## unsupported 4-cation-layer slab model of the rutile (P42/mnm) TiO2 (110) surface, 2×1 cell, with 2 × (O added as a peroxide) on each face per 38 Å² cell
HSE06 on r²SCAN+rVV10 geometries results
remark: not checked against measurements; these methods wrongly put other TiO2 phases below rutile
energy above the bulk rutile polymorph (P42/mnm) plus free O2 at 0 K: 446.7 meV per cation